Computed values

Compound & Space group & Functional & Result \\
\hline
monoclinic C13H22O2 & P21, #4 & r²SCAN+rVV10 & hole mass (along a) 2.2 m_e; hole mass (along b) 4.0 m_e \\
monoclinic CuGeTeO6 & C2/c, #15 & DFT-r2SCAN & hole mass (at 4° from [10−1]) 6.2 m_e; hole mass (along b) 7.1 m_e; hole mass (at 28° from [101]) 17 m_e \\
tetragonal Rb2GeBr4 & I4/mmm, #139 & r²SCAN+rVV10 & hole mass (in the ab plane) 0.097 m_e \\
orthorhombic Am(BH4)2 & Fdd2, #43 & DFT-r2SCAN & hole mass (along b) 3.8 m_e; hole mass (along a) 4.6 m_e; hole mass (along c) 4.8 m_e \\
orthorhombic Bi2ZnTiO6 & Amm2, #38 & DFT-r2SCAN & hole mass (along b) 2.9 m_e; hole mass (along a) 3.2 m_e; hole mass (along c) 8.7 m_e \\
monoclinic Bi4CdS7 & Cm, #8 & r²SCAN+rVV10 & hole mass (at 14° from a) 0.52 m_e; hole mass (along b) 0.54 m_e; hole mass (at 14° from the normal to the ab plane) 1.1 m_e \\
rhombohedral Li4Y3NpSe8 & R-3m, #166 & DFT-r2SCAN & hole mass (in the ab plane) 2.1 m_e; hole mass (along c) 12 m_e \\
monoclinic Na2ZnPH & P21/m, #11 & DFT-r2SCAN & hole mass (along b) 0.17 m_e; hole mass (at 2° from c) 4.8 m_e; hole mass (at 2° from the normal to the bc plane) 28 m_e \\
triclinic Pr2Ge2O7 & P1, #1 & DFT-r2SCAN & hole mass (at 17° from the normal to the ac plane) 7.9 m_e; hole mass (at 18° from c) 13 m_e; hole mass (at 11° from a) 26 m_e \\
Gd(SH)2Br & P21/m & r²SCAN+rVV10 & hole mass (along b) 0.57 m_e; hole mass (normal to the bc plane) 2.3 m_e; hole mass (along c) 6.3 m_e \\
WO3 & P4/nmm & DFT-r2SCAN & hole mass (in the ab plane) 1.1 m_e \\
monoclinic GeO2 & C2/m, #12 & DFT-r2SCAN & hole mass (at 9° from c) 1.6 m_e; hole mass (along b) 3.9 m_e; hole mass (at 9° from the normal to the bc plane) 7.7 m_e \\
hexagonal GdScO3 & P63/mmc, #194 & DFT-r2SCAN & hole mass (in the ab plane) 3.3 m_e; hole mass (along c) 1.2 m_e \\
rhombohedral Ba3Y4O9 & R32, #155 & DFT-r2SCAN & hole mass (in the ab plane) 6.5 m_e; hole mass (along c) 3.0 m_e \\
K3Sc2US6 & C2/m & DFT-r2SCAN & hole mass (along b) 9.6 m_e; hole mass (along a) 13 m_e \\
orthorhombic LaAg2SbSe4 & Imma, #74 & r²SCAN+rVV10 & hole mass (along c) 0.25 m_e; hole mass (along a) 0.35 m_e; hole mass (along b) 0.43 m_e \\
orthorhombic P4S3 & Pnma, #62 & r²SCAN+rVV10 & hole mass (along b) 2.4 m_e; hole mass (along c) 3.9 m_e; hole mass (along a) 5.5 m_e \\
RbIn2CrF6 & Pnnm & r²SCAN+U & hole mass (along a) 3.0 m_e; hole mass (along c) 6.4 m_e; hole mass (along b) 7.7 m_e \\
monoclinic RbCo2F6 & C2/m, #12 & r²SCAN+U & hole mass (along b) 2.7 m_e \\
K2MnTiS4 & Fddd & r²SCAN+rVV10 & hole mass (along a) 1.2 m_e; hole mass (along c) 20 m_e; hole mass (along b) 20 m_e \\
Li2O & P42/mnm & DFT-r2SCAN & hole mass (in the ab plane) 5.0 m_e; hole mass (along c) 0.84 m_e \\
apatite-type Ba5V3O12Cl & - & DFT-r2SCAN & hole mass (in the ab plane) 24 m_e; hole mass (along c) 8.9 m_e \\
tetragonal FrRb2Au3 & P4/mmm, #123 & DFT-r2SCAN & hole mass (in the ab plane) 0.23 m_e; hole mass (along c) 0.22 m_e \\
orthorhombic MnCr2O4 & Pnma, #62 & r²SCAN+U & hole mass (along c) 6.9 m_e; hole mass (along b) 7.4 m_e; hole mass (along a) 24 m_e \\
orthorhombic FeBrCl & Cmc21, #36 & r²SCAN+U+rVV10 & hole mass (along b) 2.3 m_e; hole mass (along a) 6.8 m_e \\
orthorhombic Cs2PbI3Cl & Immm, #71 & r²SCAN+rVV10 & hole mass (along b) 0.16 m_e; hole mass (along a) 0.35 m_e \\
orthorhombic Mg5TiO4(BO3)2 & Pmc21, #26 & DFT-r2SCAN & hole mass (along a) 0.79 m_e; hole mass (along c) 42 m_e \\
trigonal NaCaScCl6 & P-31c, #163 & r²SCAN+rVV10 & hole mass (in the ab plane) 10 m_e; hole mass (along c) 1.1 m_e \\
Na2PbTeO6 & Pnn2 & DFT-r2SCAN & hole mass (along c) 2.3 m_e; hole mass (along b) 6.2 m_e; hole mass (along a) 14 m_e \\
MnMoO4 & I-4 & r²SCAN+U+rVV10 & hole mass (in the ab plane) 5.4 m_e; hole mass (along c) 2.7 m_e \\
monoclinic Ag3ReBr7 & Cm, #8 & r²SCAN+rVV10 & hole mass (along b) 2.9 m_e; hole mass (at 3° from [10−1]) 3.2 m_e; hole mass (at 25° from the normal to the ab plane) 5.3 m_e \\
Y(CN2)F & P21/m & DFT-r2SCAN & hole mass (along a) 0.46 m_e; hole mass (along b) 0.91 m_e \\